First-principles data

## Fe4Ga5Si3 [C2]
DFT (PBEsol) results
remark: doubtful: the average over energy may be far from the value at the Fermi level itself, and can even change the other way
N(E) within ~0.4 eV of EF: 0.588 states/eV per atom

## Bi3SbTe3 [P21/m], on the lattice of Bi3SbSe3
DFT (r2SCAN) results
computed VBM–CBM gap: 0.18 eV

## Au2GaSn2 [Cmc21], -1.2% uniaxial strain along [010]
DFT (PBEsol) results
atomic volume: 23.6 Å³ per atom

## rhombohedral Pb2SiGe2 [#160]
DFT (r2SCAN) results
formation energy: 0.27 eV atom⁻¹